formula & space group & theory & result \\
\hline
tetragonal MnCaSi & P4/nmm, No. 129 & r2SCAN+rVV10 & elastic constant (C11) 134 GPa; elastic constant (C12) 10.6 GPa; elastic constant (C13) 39.3 GPa; elastic constant (C33) 95.2 GPa; elastic constant (C44) 47.8 GPa; elastic constant (C66) 51.8 GPa \\
monoclinic Ba$_{6}$AsP$_{2}$ & C2/m, No. 12 & r2SCAN+rVV10 & elastic constant (C44) 7.5 GPa; elastic constant (C55) 9.8 GPa; elastic constant (C66) 8.4 GPa; elastic constant (C15) 3.2 GPa; elastic constant (C25) 3.5 GPa; elastic constant (C35) 5.4 GPa \\
Ca2Pd3Si2 & C2/m & r2SCAN & elastic constant (C46) 3.2 GPa \\
monoclinic USr$_{3}$O$_{6}$ & P2$_{1}$/c, No. 14 & r2SCAN & elastic constant (C11) 168 GPa; elastic constant (C12) 79.3 GPa; elastic constant (C13) 66.8 GPa; elastic constant (C22) 180 GPa; elastic constant (C23) 65.3 GPa; elastic constant (C33) 150 GPa \\
triclinic C$_{2}$H$_{8}$N$_{4}$O$_{6}$Zn & P$\bar{1}$, No. 2 & r2SCAN+rVV10 & elastic constant (C44) 17.2 GPa; elastic constant (C55) 12.7 GPa; elastic constant (C66) 9.1 GPa; elastic constant (C14) -3.4 GPa; elastic constant (C15) -14.9 GPa; elastic constant (C16) 9.3 GPa \\
orthorhombic Bi$_{2}$CaO$_{4}$ & Imma, No. 74 & r2SCAN & elastic constant (C11) 154 GPa; elastic constant (C12) 97.5 GPa; elastic constant (C13) 87.0 GPa; elastic constant (C22) 129 GPa; elastic constant (C23) 97.7 GPa; elastic constant (C33) 149 GPa \\
Ca4RhAu2 & R-3m & r2SCAN & elastic constant (C11) 76.6 GPa; elastic constant (C12) 32.7 GPa; elastic constant (C13) 34.5 GPa; elastic constant (C33) 69.4 GPa; elastic constant (C44) 25.0 GPa; elastic constant (C14) 5.7 GPa \\
monoclinic UK$_{2}$TeO$_{7}$ & P2$_{1}$/c, No. 14 & r2SCAN & elastic constant (C46) 4.1 GPa \\
orthorhombic Pt$_{3}$Mo$_{5}$ & Cmmm, No. 65 & r2SCAN & elastic constant (C44) 178 GPa; elastic constant (C55) 230 GPa; elastic constant (C66) 184 GPa \\
Fe2Ni9Ir & P4/mmm & r2SCAN & elastic constant (C11) 303 GPa; elastic constant (C12) 185 GPa; elastic constant (C13) 176 GPa; elastic constant (C33) 306 GPa; elastic constant (C44) 132 GPa; elastic constant (C66) 140 GPa \\
TeS2O8 & C2/m & r2SCAN+rVV10 & elastic constant (C46) -6.5 GPa \\
tetragonal CuRh$_{4}$Y$_{5}$ & P4/mmm, No. 123 & r2SCAN & elastic constant (C11) 148 GPa; elastic constant (C12) 96.5 GPa; elastic constant (C13) 71.2 GPa; elastic constant (C33) 169 GPa; elastic constant (C44) 37.3 GPa; elastic constant (C66) 34.3 GPa \\
triclinic AuSbF$_{6}$ & P$\bar{1}$, No. 2 & r2SCAN & elastic constant (C11) 22.3 GPa; elastic constant (C12) 9.3 GPa; elastic constant (C13) 18.9 GPa; elastic constant (C22) 19.5 GPa; elastic constant (C23) 12.7 GPa; elastic constant (C33) 43.4 GPa \\
monoclinic AuNiY$_{2}$ & P2$_{1}$/m, No. 11 & r2SCAN & elastic constant (C44) 31.4 GPa; elastic constant (C55) 21.6 GPa; elastic constant (C66) 32.2 GPa; elastic constant (C15) 2.0 GPa; elastic constant (C25) 0.7 GPa; elastic constant (C35) 3.3 GPa \\
Ti4V & P-1 & r2SCAN & elastic constant (C45) 4.1 GPa; elastic constant (C46) 1.0 GPa; elastic constant (C56) 5.0 GPa \\
Hf3TiP4 & P3m1 & r2SCAN & elastic constant (C11) 232 GPa; elastic constant (C12) 95.7 GPa; elastic constant (C13) 104 GPa; elastic constant (C33) 272 GPa; elastic constant (C44) 137 GPa; elastic constant (C14) 3.8 GPa \\
triclinic ZnCuP$_{2}$O$_{7}$ & P$\bar{1}$, No. 2 & r2SCAN & elastic constant (C11) 182 GPa; elastic constant (C12) 120 GPa; elastic constant (C13) 103 GPa; elastic constant (C22) 282 GPa; elastic constant (C23) 84.0 GPa; elastic constant (C33) 159 GPa \\
Y8P3S4 & C2/m & r2SCAN & elastic constant (C44) 45.2 GPa; elastic constant (C55) 43.9 GPa; elastic constant (C66) 42.2 GPa; elastic constant (C15) 0.5 GPa; elastic constant (C25) 0.8 GPa; elastic constant (C35) 0.6 GPa \\
rhombohedral ReZnF$_{6}$ & R$\bar{3}$, No. 148 & r2SCAN & elastic constant (C11) 51.7 GPa; elastic constant (C12) -1.5 GPa; elastic constant (C13) 29.5 GPa; elastic constant (C33) 80.6 GPa; elastic constant (C44) 41.4 GPa; elastic constant (C14) -19.1 GPa \\
IrPd3Ge4 & Pm & r2SCAN & elastic constant (C44) 74.1 GPa; elastic constant (C55) 90.2 GPa; elastic constant (C66) 79.0 GPa; elastic constant (C15) 2.2 GPa; elastic constant (C25) 0.0 GPa; elastic constant (C35) 0.5 GPa \\
tetragonal ordered Hf$_{1.5}$Zr$_{0.5}$Rh & P4mm, No. 99 & r2SCAN & elastic constant (C11) 222 GPa; elastic constant (C12) 128 GPa; elastic constant (C13) 118 GPa; elastic constant (C33) 202 GPa; elastic constant (C44) 72.8 GPa; elastic constant (C66) 67.1 GPa \\
orthorhombic Bi$_{2}$PdBa & Cmmm, No. 65 & r2SCAN+rVV10 & elastic constant (C11) 96.8 GPa; elastic constant (C12) 28.4 GPa; elastic constant (C13) 20.6 GPa; elastic constant (C22) 67.5 GPa; elastic constant (C23) 49.0 GPa; elastic constant (C33) 111 GPa \\
rhombohedral Al$_{30}$Mg$_{23}$ & R$\bar{3}$, No. 148 & r2SCAN & elastic constant (C11) 88.0 GPa; elastic constant (C12) 50.6 GPa; elastic constant (C13) 49.8 GPa; elastic constant (C33) 84.9 GPa; elastic constant (C44) 25.0 GPa; elastic constant (C14) 4.0 GPa \\
triclinic CaAsP$_{2}$ & P$\bar{1}$, No. 2 & r2SCAN & elastic constant (C45) -7.8 GPa; elastic constant (C46) 8.2 GPa; elastic constant (C56) 5.3 GPa \\